Simulation summary

ωB97X-D3(BJ) gives the product complex of the gas-phase ligand exchange Cu(dmap)2 + Zn(C2H5)2 → Cu(C2H5)(dmap) + Zn(C2H5)(dmap) (doublet; dmap: 1-dimethylamino-2-propoxide) a sum of atomic spin populations over the first reactant of 0.77.

ωB97X-D3(BJ) predicts that the reactant complex of the gas-phase abstraction Hf(N(CH3)2)3Cp + H → Hf(CH3NCH2)(N(CH3)2)2Cp + H2 (doublet) has a sum of atomic spin populations over the first reactant of 0.76.